Calculated properties

According to HSE06, of the electrons alone, at long wavelengths, BaWO3F2 [#31] has a birefringence of 0.191 and a refractive index of 1.681.

According to DFT-r2SCAN, a Hf2Ni2Sn(210) slab [#136] (spin-paired calculation) has a surface energy of 1.98 J/m2.

At the DFT-HSE06 level, Na2ZnPbSn4 [P1] shows a computed least direct gap of 0.73 eV.

According to DFT-r2SCAN, Mg4Cu4Sn3Ge [#215] has a volume of 19.0 Å³/atom.

At the r²SCAN+rVV10 level, GeSi2 [I41/amd] shows a formation energy of 0.01 eV/atom.

At the r²SCAN+rVV10 level, SrBi2Se4 [R-3m] shows a density of 6.60 g/cm³, an energy above competing phases of 37 meV/atom and a cohesive energy of 3.51 eV/atom.

According to r²SCAN, from the Fermi surface, NbF3 [#221] has a mean plasma frequency of 2.71 eV.

According to DFT-r2SCAN, an orthorhombic perovskite NaSbO3(001) slab has a surface energy of 1.39 J/m2.